Simulation summary

ωB97M-V//ωB97X-D3(BJ) run on gas-phase silylation reaction CoCl2 + SiH2Cl2 → Co(SiHCl2)Cl + HCl (remark: not checked against measurements; the saddle lies below the separated products) finished: enthalpy change from separated reactants to the quartet-path TS at 298 K = 125.0 kJ mol⁻¹